Simulation summary

Crystal; Symmetry; System; Method; Remark; Smallest-magnitude principal value of the ²⁹Si hyperfine tensor [MHz]; Intermediate-magnitude principal value of the ²⁹Si hyperfine tensor [MHz]; ²⁹Si HF tensor principal value A_ii (largest in magnitude) [MHz]
diamond cubic Si; Fd-3m; substitutional Te adjacent to substitutional C (TeSi–CSi), charge +1, spin 1/2, about C3v symmetry, nucleus: Si with 4 Si at 2.34 to 2.41 Å, 3.76 Å from the atom with the most spin, mean of 6 alike; DFT-HSE06; "sensitive to the k-mesh; the isotropic part lacks core polarization"; -6.65; -7.16; -10.1